Computed values

[PBEsol] tetragonal Ga5PdRh4 in P4/mmm (remark: without LO-TO splitting): top zone-centre optical mode = 244 1/cm
[SevenNet-l3i5 (machine-learned potential)] CaRu2GeAs in I4mm (remark: without LO-TO splitting): top zone-centre optical mode = 264 1/cm
[MACE-MPA-0+D3(BJ) (machine-learned potential)] monoclinic GeN2OTi in Cc (remark: without LO-TO splitting): top zone-centre optical mode = 700 1/cm
[PET-OMat-S (machine-learned potential)] Ta2NiGe in P21/m (remark: without LO-TO splitting): top zone-centre optical mode = 293 1/cm
[SevenNet-l3i5 (machine-learned potential)] orthorhombic BaO3Sn2 in Imma (remark: doubtful: it relaxed to a cell whose proportions differ from the given one's by over 8%; without LO-TO splitting): top zone-centre optical mode = 444 1/cm
[PET-OMat-S (machine-learned potential)] trigonal As2GaIn2Sb in P-3m1 (remark: without LO-TO splitting): top zone-centre optical mode = 128 1/cm
[MACE-MPA-0 (machine-learned potential)] hexagonal Co4FePt in P6/mmm (remark: without LO-TO splitting): top zone-centre optical mode = 253 1/cm
[rVV10] orthorhombic AlInS3 in Cmc21 (remark: without LO-TO splitting): top zone-centre optical mode = 455 1/cm
[SevenNet-0 (machine-learned potential)] tetragonal SbTaTi2 in P4/mmm (remark: without LO-TO splitting): top zone-centre optical mode = 203 1/cm
[r2SCAN] orthorhombic Ag2O4P in Fddd (remark: doubtful: it relaxed to a cell whose proportions differ from the given one's by over 8%; without LO-TO splitting): top zone-centre optical mode = 974 1/cm
[rVV10] rhombohedral PSc2Te2 in R-3m (remark: without LO-TO splitting): top zone-centre optical mode = 293 1/cm
[PBEsol] orthorhombic Ca3In3Mg2 in Immm (remark: without LO-TO splitting): top zone-centre optical mode = 232 1/cm